Simulation summary

hybrid DFT (HSE06) run on WS2F2 [Cmcm, no. 63] finished: theoretical band gap E_g = 2.02 eV
PBEsol+D3 run on CuZn5O6 [P3m1, no. 156] finished: theoretical band gap E_g = 0.00 eV